First-principles data

*BH₂Cl → *BHCl + *H over Mo(321)
functional: rev-vdW-DF2
remark: further bonds break past the saddle
B-H distance in the transition state (breaking bond): 1.64 Å
magnitude of the transition state's imaginary frequency (rigid slab): 579 cm-1
net Bader charge on the adsorbate in the transition state: -1.08 e
zero-point correction to the forward barrier: -0.16 eV